Simulation summary

Compound & Space group & System & Method & Average outward breathing displacement of the defect's nearest neighbours [Å] & Largest atomic shift in the host crystal [Å] \\
\hline
BeCd4Te5 & Imm2 & neutral Cd vacancy (site 2 of 2), 30-atom cell & DFT (r2SCAN) & -0.199 & 0.311 \\
In2GaAl3Sb6 & Pmm2 & neutral Ga-on-In antisite, 48-atom cell & hybrid DFT (HSE06) & -0.128 & 0.131 \\